Compound & Case & Theory & Computed largest gap near E$_{F}$ [eV] & Computed E$_{gap}$ (HOMO-LUMO) [eV] & measured \\
\hline
anatase-type zirconia & neutral missing oxygen atom (v$_{\mathrm{O}}$), 30 atoms/cell & HSE06@PBE & 3.964 & 1.819 & ZrO2 (phase not stated): band gap 5.8 eV (gate oxide) \\